DFT results

Task: estimate the r2SCAN + spin-orbit coupling result for hole carriers in CaPd(BO3)2 (#148).
Answer: Seebeck coefficient at 300 K and a carrier concentration of 1e+18 cm⁻³ 757 μV/K, Seebeck coefficient at 300 K and a carrier concentration of 1e+19 cm⁻³ 559 μV/K, Seebeck coefficient at 300 K and a carrier concentration of 1e+20 cm⁻³ 362 μV/K and Seebeck coefficient at 300 K and a carrier concentration of 1e+21 cm⁻³ 170 μV/K

Task: estimate the r2SCAN + spin-orbit coupling result for CB electrons in SrCd2As2 (#164) (remark: The undoped crystal's own electrons and holes change the coefficient by 10 μV/K or more up to 10¹⁸ per cm³ at 900 K, and the second set's often at heavier doping and lower temperature too. Those values hang on the gap, and on giving electrons and holes the same relaxation time. r2SCAN usually makes a gap too narrow. HSE06 gives these bands a gap of 0.84 eV).
Answer: Seebeck coefficient at 300 K and a carrier concentration of 1e+18 cm⁻³ -216 μV/K, Seebeck coefficient at 300 K and a carrier concentration of 1e+19 cm⁻³ -118 μV/K and Seebeck coefficient at 300 K and a carrier concentration of 1e+20 cm⁻³ -47 μV/K

Task: estimate the r2SCAN + spin-orbit coupling result for CB electrons in calcium squarate (CaC4O4) (#141).
Answer: Seebeck coefficient at 300 K and a carrier concentration of 1e+18 cm⁻³ -674 μV/K, Seebeck coefficient at 300 K and a carrier concentration of 1e+19 cm⁻³ -476 μV/K, Seebeck coefficient at 300 K and a carrier concentration of 1e+20 cm⁻³ -281 μV/K and Seebeck coefficient at 300 K and a carrier concentration of 1e+21 cm⁻³ -111 μV/K

Task: estimate the r2SCAN + spin-orbit coupling result for hole carriers in BaMg5Sb4 (#164) (remark: The undoped crystal's own electrons and holes change the coefficient by 10 μV/K or more up to 10¹⁸ per cm³ at 600 K and up to 10¹⁹ at 900 K, and the second set's often at heavier doping and lower temperature too. Those values, of which some even have their sign reversed, hang on the gap, and on giving electrons and holes the same relaxation time. r2SCAN usually makes a gap too narrow. HSE06 gives these bands a gap of 0.65 eV).
Answer: Seebeck coefficient at 300 K and a carrier concentration of 1e+18 cm⁻³ 364 μV/K, Seebeck coefficient at 300 K and a carrier concentration of 1e+19 cm⁻³ 183 μV/K, Seebeck coefficient at 300 K and a carrier concentration of 1e+20 cm⁻³ 75 μV/K and Seebeck coefficient at 300 K and a carrier concentration of 1e+21 cm⁻³ 19 μV/K